1. K2MnP (P4/nmm): r2SCAN ρ 1.78 g/cm^3, energy relative to the most stable decomposition products 40 meV/atom, cohesive energy E_c 2.56 eV per atom, Fermi-level density of states 0.41 per eV per atom
2. LiFeCl4 (Pmn2_1): PBE ρ 1.85 g/cm^3, energy relative to the most stable decomposition products -37 meV/atom, cohesive energy E_c 3.22 eV per atom
3. Tl3BS3 (P21/m): PBE ρ 6.09 g/cm^3, energy relative to the most stable decomposition products -9 meV/atom, cohesive energy E_c 3.49 eV per atom
4. YSiB2 (Pbam): r2SCAN ρ 4.05 g/cm^3, cohesive energy E_c 5.74 eV per atom, Fermi-level density of states 0.237 per eV per atom
5. NaFeO2 (I-42d): r²SCAN+U ρ 3.42 g/cm^3, energy relative to the most stable decomposition products 14 meV/atom [experiment: NaFeO2 (phase not stated): density 4.05 g/cm³]
6. LiBeBO3 (Cc): r2SCAN ρ 2.60 g/cm^3, energy relative to the most stable decomposition products 56 meV/atom, cohesive energy E_c 5.99 eV per atom
7. Ba2La6O11 (P-3m1): r²SCAN+rVV10 ρ 6.50 g/cm^3, energy relative to the most stable decomposition products 20 meV/atom, cohesive energy E_c 6.75 eV per atom
8. WIBr2 (Cmcm): r²SCAN+U+rVV10 ρ 6.02 g/cm^3, energy relative to the most stable decomposition products 12 meV/atom